First-principles data

When the Ti-S complex (substitutional Ti and off-center substitutional S on two Al sites) in aluminum (Fm-3m, #225) (108-site supercell) is calculated with DFT (r2SCAN) (remark: not checked against measurements; may include binding to the vacancy beside S; the interaction reaches far, so further shells and periodic images may matter; only an order of magnitude, with no vibrational entropy), the equilibrium log₁₀[c_pair/(c_1 c_2)] in dilute solution at 100 °C (c_1 and c_2 for unpaired atoms, all concentrations per host atom) is 4.0 and the equilibrium log₁₀[c_pair/(c_1 c_2)] in dilute solution at 400 °C (c_1 and c_2 for unpaired atoms, all concentrations per host atom) is 2.7.

When the O_i–S_Cu defect pair in copper (Fm-3m, #225) (108-site supercell) is calculated with PBEsol on rescaled r2SCAN geometries (remark: not checked against measurements; only an order of magnitude, with no vibrational entropy), the equilibrium log₁₀[c_pair/(c_1 c_2)] in dilute solution at 100 °C (c_1 and c_2 for unpaired atoms, all concentrations per host atom) is 3.7 and the equilibrium log₁₀[c_pair/(c_1 c_2)] in dilute solution at 400 °C (c_1 and c_2 for unpaired atoms, all concentrations per host atom) is 2.6.